Computed values

Formula & Space group & Method & Result \\
\hline
Rh4YGe6 & I-42m & r2SCAN & number of electrons in occupied 4d states per Y atom 1.9; Y 4d-band center vs. EF (occupied states) -3.49 eV; number of electrons in occupied 4d states per Rh atom 8.4; Rh 4d-band center vs. EF (occupied states) -3.66 eV; number of electrons in occupied 4s states per Ge atom 1.4; Ge 4s-band center vs. EF (occupied states) -9.34 eV \\
In5Pd12Ce6 & P63/mcm & r2SCAN & number of electrons in occupied 5d states per Ce atom 2.1; Ce 5d-band center vs. EF (occupied states) -2.53 eV; number of electrons in occupied 4f states per Ce atom 1.2; Ce 4f-band center vs. EF (occupied states) -0.40 eV; number of electrons in occupied 4d states per Pd atom 9.3; Pd 4d-band center vs. EF (occupied states) -3.17 eV \\
Mg3AuGa3 & C2/m & r2SCAN & number of electrons in occupied 5d states per Au atom 9.6; Au 5d-band center vs. EF (occupied states) -5.62 eV; number of electrons in occupied 4s states per Ga atom 1.4; Ga 4s-band center vs. EF (occupied states) -6.49 eV; number of electrons in occupied 4p states per Ga atom 2.9; Ga 4p-band center vs. EF (occupied states) -3.13 eV \\
Fr2ZnSe2 & Ibam & r²SCAN+rVV10 & number of electrons in occupied 3d states per Zn atom 10; centre of gravity of the occupied Zn 3d states with respect to the top of the valence band -5.89 eV; number of electrons in occupied 4p states per Se atom 5.3; centre of gravity of the occupied Se 4p states with respect to the top of the valence band -1.18 eV \\
LaScSi & P4/nmm & r2SCAN & number of electrons in occupied 5d states per La atom 2.2; La 5d-band center vs. EF (occupied states) -1.78 eV; number of electrons in occupied 4f states per La atom 0.1; La 4f-band center vs. EF (occupied states) -1.48 eV; number of electrons in occupied 3d states per Sc atom 1.8; Sc 3d-band center vs. EF (occupied states) -1.67 eV \\
BiNi5Sc12 & Immm & r2SCAN & number of electrons in occupied 6p states per Bi atom 4.1; Bi 6p-band center vs. EF (occupied states) -3.40 eV \\
Ru2LaCaSi4 & Pm & r2SCAN & number of electrons in occupied 3p states per Si atom 2.9; Si 3p-band center vs. EF (occupied states) -3.40 eV \\
MnTi3B4 & Pmmm & r2SCAN & number of electrons in occupied 3d states per Ti atom 2.9; Ti 3d-band center vs. EF (occupied states) -2.31 eV; number of electrons in occupied 3d states per Mn atom 5.9; Mn 3d-band center vs. EF (occupied states) -1.56 eV; number of electrons in occupied 2p states per B atom 2.6; B 2p-band center vs. EF (occupied states) -4.25 eV \\
UAgCl6 & C2/m & r²SCAN+rVV10 & number of electrons in occupied 4d states per Ag atom 9.9; centre of gravity of the occupied Ag 4d states with respect to the top of the valence band -2.15 eV; number of electrons in occupied 6d states per U atom 2.4; number of electrons in occupied 5f states per U atom 2.7; centre of gravity of the occupied U 5f states with respect to the top of the valence band -1.41 eV; number of electrons in occupied 3p states per Cl atom 5.2 \\
In8Ag4Eu & I4/mmm & r2SCAN & number of electrons in occupied 5d states per Eu atom 1.7; Eu 5d-band center vs. EF (occupied states) -2.75 eV; number of electrons in occupied 4f states per Eu atom 6.9; Eu 4f-band center vs. EF (occupied states) -0.56 eV; number of electrons in occupied 4d states per Ag atom 9.8; Ag 4d-band center vs. EF (occupied states) -5.48 eV \\
YCmV2O8 & I-4m2 & r2SCAN & number of electrons in occupied 4d states per Y atom 1.1; centre of gravity of the occupied Y 4d states with respect to the top of the valence band -3.36 eV; Cm 6d electron count per atom (filled states) 1.1; occupied Cm 6d band center relative to the VBM -3.39 eV; Cm 5f electron count per atom (filled states) 7.1; occupied Cm 5f band center relative to the VBM -0.43 eV \\
Fe2Ni6Rh & C2/m & r2SCAN & number of electrons in occupied 3d states per Fe atom 6.6; Fe 3d-band center vs. EF (occupied states) -3.49 eV; number of electrons in occupied 3d states per Ni atom 8.8; Ni 3d-band center vs. EF (occupied states) -2.33 eV; number of electrons in occupied 4d states per Rh atom 8.4; Rh 4d-band center vs. EF (occupied states) -3.21 eV \\